Cl on O's site in amorphous In-Ga-Zn oxide (In:Ga:Zn = 5:1:6), at an O site originally bonded to Ga at 1.87 Å, Zn at 2.02 Å, Zn at 2.10 Å, Zn at 2.14 Å by DD-PBE0 (remark: a learned potential made the glass; not checked against measurements; one site in one model; may include the glass's own relaxation) → (+/-) thermodynamic transition level below the conduction band edge -0.54 eV
diffusion of the N self-interstitial along the (10-12) twin boundary in WC-type TaN by PBEsol (remark: not checked against measurements) → segregation energy referenced to the identical defect in bulk TaN (negative values favor segregation) -5.37 eV
Ga dangling bond (backed by three As) with added F near the interface of Al2O3 on In0.5Ga0.5As(110), 1.1 Å into the In0.5Ga0.5As from interface 1, its upper (110) face against Al2O3 by HSE06 (remark: one site in one model; shallow levels aren't counted; a lower structure may be missing; the passivant also bonds to other atoms) → charge state stable throughout the band gap of In0.5Ga0.5As 0.00 e
hafnium dioxide (HfO2) (Pca2_1, #29), Si at the Hf position neighboring a H interstitial, charge +1, C1 symmetry, local vibrational mode: the highest of 2, mainly a stretch of O-H by r2SCAN (remark: rough, as the stretch pulls hard on its neighbours) → Δω_harm (H→D at the defect) -940.5 1/cm, H/D wavenumber ratio in the harmonic approximation on deuteration of the defect 1.375, ¹⁶O → ¹⁸O isotope shift of the harmonic frequency for an O atom 0.98 Å from the defect H atom -10.6 1/cm
amorphous mixed oxide of indium, gallium and zinc in the atomic proportions 1:3:2, Zn atom (bonded to 5 O; 3.31 Å from the defect) at an O vacancy (charge +2; the missing O was bonded to 1 In and 3 Ga; nearest metals Ga at 2.2 Å, In at 2.3 Å, Ga at 2.5 Å, Ga at 2.6 Å and Ga at 3.0 Å) by LAK on r2SCAN geometries (remark: such values missed their lab check; a learned potential made the glass) → ⁶⁷Zn quadrupole coupling constant (C_Q) -18.7 MHz
WAl5 (10-11) (P6_322, #182), outer planes as cut: Al/Al/Al/Al at depths of 0.0/0.3/0.7/1.0 Å by optB88-vdW//rev-vdW-DF2 (remark: not checked against measurements) → vacuum work function 4.35 eV
bare Cu(111), reaction RuCpEt(CO)2 → Ru(C5H5)(CO)2* + Et* (RuCpEt(CO)2 = dicarbonyl(cyclopentadienyl)(ethyl)ruthenium), 0.88 nm² cell by r2SCAN+rVV10 (remark: the saddle may be that of another motion) → dTS(Ru–C) of the bond cleaved in the reaction 3.01 Å, minimum possible magnitude of the transition state's imaginary frequency 36 1/cm
hydroxylated (010)-oriented β-Ga2O3 surface with 5.8 × 10¹⁴ terminal and 5.8 × 10¹⁴ bridging OH per cm², band of the bend of OH bonded to Ga (mixed with the bend of OH bonded to two Ga; the 3rd highest in wavenumber of 4 such; one mode per cell), 1.4 nm² per periodic cell by r2SCAN+rVV10 (remark: such values missed their lab check in r2SCAN+rVV10; noisy force constants) → harmonic normal-mode frequency 864 1/cm, harmonic wavenumber after deuteration (H → D) 652 1/cm
hexagonal boron nitride, As interstitial by r2SCAN+rVV10 (remark: the spin is unsure; a lower state may be missing) → m_loc(As), q = +2, PAW-sphere projection 0.41 Bohr magnetons, m_loc(As), q = +1, PAW-sphere projection 0.79 Bohr magnetons, m_loc(As), q = 0, PAW-sphere projection 0.37 Bohr magnetons, m_loc(As), q = -2, PAW-sphere projection 0.22 Bohr magnetons
atomic F adsorbed on Si(111), with one Cl on each top Si atom, areal density of adsorbates: 0.87 nm⁻² by rev-vdW-DF2//r2SCAN+rVV10 (remark: not checked against measurements; a bond of the surface opens) → adsorption energy, negative when adsorption is favourable -3.07 eV, adsorption energy E_ads, with ½ E(F2) as the adsorbate reference -1.89 eV
hydrogen-passivated (2×1) reconstruction of the germanium (001) surface, outside the reaction site, reaction GeH4(g) → GeH3* + H* (dissociative adsorption) at the two atoms of one dimer (bare Ge and bare Ge), in-plane supercell area 2.56 nm² by transition-state theory on RPBE//r2SCAN+rVV10 (remark: r2SCAN+rVV10 missed its lab check on barriers) → log10 of the gas-surface reaction rate in s⁻¹ per free site at a reactant gas pressure of 1 Torr and 300 °C -3.4, log10 of the gas-surface reaction rate in s⁻¹ per free site at a reactant gas pressure of 1 Torr and 400 °C -2.4, log10 of the gas-surface reaction rate in s⁻¹ per free site at a reactant gas pressure of 1 Torr and 500 °C -1.7
an O vacancy near the interface of amorphous HfO2 on amorphous InGa3Zn2O8, 2.5 Å into the amorphous InGa3Zn2O8 from interface 1, at a site bonded to 2 Ga + 1 In by HSE06 (remark: one site in one model; shallow levels aren't counted; includes a wider rearrangement of the stack; a lower structure may be missing) → stable charge state q at EF = EV (amorphous InGa3Zn2O8) 2 e, q(EF = E_CBM), a-InGa3Zn2O8 0.00 e
fourth transition state in the aqueous cleavage of the Si-N bond of Si(NH2)2F-NHSiH3 (a cluster model of silicon nitride) by NH3, 3 further explicit waters, etchant at 1 mol/L, associative path; at this point: H transfer by B3LYP-D4/C-PCM → Si–N distance to the leaving group 1.924 Å, absolute value of the imaginary frequency 619 1/cm
InGaZnO4 (amorphous), O atom (neighbours Ga at 1.84 Å (which has 4 O), Zn at 1.95 Å (4 O), In at 2.07 Å (5 O)), pristine, quenched model 2, 1 eV broadening, energies calibrated against the measured ZnO peak by LAK with a full core hole on r2SCAN geometries (remark: not checked against measurements; a learned potential made the glass) → O K-edge absorption cross section at the 1st of 4 peaks 0.80 Mb, O K-edge XANES peak height (absolute cross section, 2nd of 4 peaks) 0.98 Mb, O K-edge XANES peak cross-section (peak 3 of 4) 0.40 Mb, O K-edge NEXAFS peak height (absolute cross section, 4th of 4 peaks) 0.46 Mb
bare amorphous Al2O3 substrate, (dimethylamino)trimethylsilane adsorbed, cell footprint 1.11 nm², gas pressure set to 10 Pa by transition-state theory on HSE06-D3(BJ)//r2SCAN+rVV10 (remark: not checked against measurements; one patch of a glass that a learned potential made) → log10(equilibrium coverage) of the molecularly adsorbed species at 250 °C, as a fraction of sites and with reactions neglected 0.0
a shorted capacitor of wurtzite Al0.67Sc0.33N (0001) between W(110) electrodes, 6 cation planes thick, ordered alloy with zigzag chains of the rarer cation, bcc W strained to fit the film, abrupt single-domain model by PBEsol on r2SCAN+rVV10 geometries (remark: the same calculation in HSE06 missed its lab check; the film is so thin that its interfaces distort its middle) → Φn (P pointing away from the interface) 0.67 eV, φBn at the interface where P points from the film into the electrode 1.23 eV, hole Schottky barrier height with polarization pointing away from the interface 2.16 eV, p-type Schottky barrier with polarisation pointing towards the interface 1.59 eV
the reaction SiCl2I2* → SiClI2* + Cl* on Si-terminated PtSi(011) (axes b < a < c) by rev-vdW-DF2 (remark: this method missed its lab check; a pose with a barely broken bond is lower; further bonds break past the saddle) → ETS − EIS, with the adsorbed reactant as initial state 0.29 eV
tellurium-doped silicon (Fd-3m) with a substitutional dopant concentration of 9.2×10²⁰ cm⁻³ (1.85 at.%), non-SOC calculation, ordered array of neutral impurities, host at its undoped r2SCAN lattice constants by LAK on r2SCAN geometries (remark: the same calculation in HSE06 missed its lab check) → computed Δ(EC − EV) on doping for the host-like band edges -0.087 eV
BiSbTe3 (P2/m, #10), La at the Bi position, ordered alloy by DD-RSH-CAM (remark: this method missed its lab check) → stable dopant charge state q (the only one) 0.00 e
P42/nmc tetragonal ZrO2, Gd on 6.25% of cation sites, compensating O vacancies on 1.56% of O sites, Zr30Gd2O63 SQS supercell, one configuration, matched to the polar phase's (111) plane at -1% biaxial strain, own lowest-energy orientation by r2SCAN+rVV10 → volume per cation site 33.67 Å³, in-plane film stress, averaged over the two in-plane directions (tensile > 0) -1.5 GPa
loss of H⁺ from the neutral complex [TaO(C2H4NO2)(OH)2(H2O)] to give [TaO(C2H4NO2)(OH)3]⁻ in water, ligand, in any protonation state: glycinate by ωB97M-V/SMD//B3LYP-D4 with 12 explicit outer waters plus a DLPNO-CCSD(T) correction found without them (remark: the same calculation in ωB97M-V/SMD missed its lab check; the method's mean absolute error on like measurements is 1.9 log units) → pK_a at 25 °C 8.1
amorphous SiOCN with 11% H (modelled as Si40O40N18C10H14), one HCl molecule, at one cell's lowest site, centred 2.78 Å from the nearest atom of the undisturbed glass, closest contact H to O 1.80 Å by r2SCAN on r2SCAN+rVV10 geometries (remark: not checked against measurements; the glass is a bond-switching model; for the intact gas, which may also react with the glass) → E_sol (vs. free gas, < 0 if bound) -0.24 eV
zinc- and silicon-codoped wurtzite GaN, with 16.7% and 16.7% of cation sites occupied, respectively, (0001)-oriented film at 0% biaxial strain, single Ga32Zn8Si8N48 special quasirandom structure by LDA (remark: not checked against measurements) → piezoelectrically stiffened longitudinal sound velocity along the c axis 8.34 km/s
a bilayer of H-MoSTe (S-Mo-Te from the bottom) on MoSe2 with its upper layer shifted 7/12 of the cell's long diagonal from AbA AbA stacking, sites lettered from the bottom, anions in capitals, strained to a common lattice, AbA BcB is at 1/3 by r2SCAN+rVV10 (remark: not checked against measurements) → total energy referenced to the AbA BcB-stacked structure 15.02 meV per unit cell, d_int (distance between the layers' facing atomic planes) 3.198 Å, electrostatic potential difference (vacuum above minus vacuum below) 1482.5 mV